{"compound": "NiSO4(001) surface", "space_group": "Cmcm", "system": "a half-occupied layer of Ni termination above O, from the bulk band edges", "method": "HSE", "EA [eV]": 2.41}
{"compound": "silver zinc gallium selenide (AgZn2GaSe4)", "space_group": "I-42m", "system": "(110) slab, Se termination above 2 Zn, from the bulk band edges", "method": "r²SCAN", "EA [eV]": 4.63}
{"compound": "Bi6GeTe10(0001) surface", "space_group": "R-3m", "system": "Te termination above Bi, Te, Bi, Te, Te, Bi, Te and Ge, from the bulk band edges", "method": "r2SCAN+rVV10", "EA [eV]": 4.37}
{"compound": "cubic K2TeCl6(311) surface", "space_group": "Fm-3m", "system": "Cl (out of KCl3) termination above KCl2 (out of KCl3) and Te, from the bulk band edges", "method": "r2SCAN+rVV10", "EA [eV]": 3.99}
{"compound": "BeCdGe2As4(100) surface", "space_group": "I-4", "system": "a half-occupied layer of As termination above As, from the bulk band edges", "method": "HSE", "EA [eV]": 4.07}
{"compound": "BaY2S4", "space_group": "Pnma", "system": "(100) surface, ending in Ba over S, from the bulk band edges", "method": "HSE", "EA [eV]": 2.21}
{"compound": "K3Os(SO2)(CN)4·H2O(001) surface", "space_group": "P-1", "system": "H (out of NH) termination above H, O, 2 K, 2 N, O, 2 C, N (out of NH) and S, from the bulk band edges", "method": "r2SCAN+rVV10", "EA [eV]": 2.28}
{"compound": "double perovskite Ba2LuSbO6(100) surface", "system": "LuSbO4 termination above O, from the bulk band edges", "method": "HSE", "EA [eV]": 1.07}
{"compound": "calcium cobalt iridium oxide (Ca3CoIrO6)", "space_group": "R-3c", "system": "(01-12) slab, O termination above CaCo, from the bulk band edges", "method": "HSE", "EA [eV]": 3.58}
{"compound": "CuInSiTe4(001) surface", "space_group": "I-4", "system": "a half-occupied layer of Te termination above CuIn, from the bulk band edges", "method": "r2SCAN+rVV10", "EA [eV]": 3.49}
{"compound": "platinum tin telluride (PtSnTe)", "space_group": "P2_13", "system": "(110) slab, a half-occupied layer of Te termination above Pt2SnTe, from the bulk band edges", "method": "HSE", "EA [eV]": 4.82}
{"compound": "praseodymium ruthenium oxide (Pr3RuO7)", "space_group": "Amm2", "system": "(100) slab, 2 O termination above PrRu, from the bulk band edges", "method": "r²SCAN", "remark": "4f levels left out", "EA [eV]": 4.18}
{"compound": "SrMgSbF", "space_group": "P4/nmm", "system": "(101) surface, ending in Sr over MgF, from the bulk band edges", "method": "r²SCAN", "EA [eV]": 1.71}
{"compound": "TeO3", "space_group": "Pnna", "system": "(010) surface, ending in half a plane of O over O and Te, from the bulk band edges", "method": "HSE", "EA [eV]": 7.24}
{"compound": "Tl2CO3(001) surface", "space_group": "C2/m", "system": "O termination above Tl, from the bulk band edges", "method": "r2SCAN+rVV10", "EA [eV]": 2.86}
{"compound": "Ge2MoO6(11-1) surface", "space_group": "C2/c", "system": "O termination above Ge, from the bulk band edges", "method": "r2SCAN+U", "EA [eV]": 5.01}